First-principles data

With DFT (LDA), we obtain for ZrY2Ca2KSb2Te2Br (space group P4/nmm) a ΔH_f of -1.38 eV/atom.

With r2SCAN+U, we obtain for Co35BO36 (space group Pm) a ΔH_f of -1.25 eV/atom.

With r2SCANh, we obtain for AlSc4Y7N12 (space group Pm) a ΔH_f of -1.88 eV/atom.

With DFT-r2SCAN, we obtain for Sc6Ta2C7 (space group Fm-3m) a ΔH_f of -0.69 eV/atom.

Calculations on Ti(SO4)(OH)2 (space group P21/c) with DFT-r2SCAN yield a ΔH_f of -1.83 eV/atom.

With r2SCAN+rVV10, we obtain for Rb6SbTe5O11F7 (space group P-1) a ΔH_f of -1.96 eV/atom.

Calculations on Al2GaSb3 (space group I-4m2) with DFT-r2SCAN yield a ΔH_f of -0.26 eV/atom.

Calculations on Al2NaKSi2Te2Se6 (space group P1) with r2SCAN+rVV10 yield a ΔH_f of -0.85 eV/atom.

With r2SCAN+rVV10, we obtain for YO (space group R-3m) a ΔH_f of -3.18 eV/atom.

With r2SCAN+rVV10, we obtain for Cs2InBr3F2 (space group P4/mmm) a ΔH_f of -2.14 eV/atom.

With r2SCAN+rVV10, we obtain for AlMg2CuTe4 (space group I-4) a ΔH_f of -0.69 eV/atom.

With DFT-r2SCAN, we obtain for AlAu2Ir2Ti2 (space group Amm2) a ΔH_f of -0.76 eV/atom.

With DFT-r2SCAN, we obtain for Ti4Cu3NaO12 (space group Cmmm) a ΔH_f of -2.31 eV/atom.

With DFT-r2SCAN, we obtain for PaPt (space group Cmcm) a ΔH_f of -0.95 eV/atom.

Calculations on ordered Cd0.5Zn0.5S (space group I-42d) with r2SCAN+rVV10 yield a ΔH_f of -0.88 eV/atom.

Calculations on Zn4Re2Te5O26 (space group R-3) with r2SCAN+rVV10 yield a ΔH_f of -1.32 eV/atom.